Calculated properties

crystal; symmetry; case; theory; remark; ΔEf [eV]
rhombohedral La6RuPt2Pd; #146; neutral platinum vacancy defect (next to 6 La and 1 Ru), 30-atom cell, from the pure elements; HSE06; doubtful: it includes the strain energy of another functional's geometry; 2.5
tetragonal MnPdNi2; #123; neutral carbon at an interstitial site, 32-atom cell, from the pure elements; GGA-PBEsol; -; 0.1
trigonal Ti2Co4Al3; #164; neutral cobalt vacancy defect (8-fold site), 36-atom cell, from the pure elements; HSE06; doubtful: it includes the strain energy of another functional's geometry; 2.0
triclinic Pd5Bi2; #2; neutral palladium antisite on the bismuth site (11-fold site), 28-atom cell, Bi-rich; GGA-PBEsol; -; 1.5
monoclinic MgCdZn3O5; #8; neutral oxygen vacancy defect (site 5 of 5), 30-atom cell, from the pure elements; HSE06; doubtful: it includes the strain energy of another functional's geometry; 3.2
LaPtSn; P31m; neutral Pt vacancy (next to 3 La and 6 Sn), 27-atom cell, from the pure elements; LAK; doubtful: it includes the strain energy of another functional's geometry; 2.4
triclinic Sc3AuO6; #2; neutral gold antisite on the scandium site (6-fold site), 30-atom cell, from the pure elements; r²SCAN; -; 10.1
monoclinic NaInSeTe; #9; neutral selenium vacancy defect, 32-atom cell, from the pure elements; r2SCAN+rVV10+SOC; doubtful: it includes the strain energy of another functional's geometry; 2.1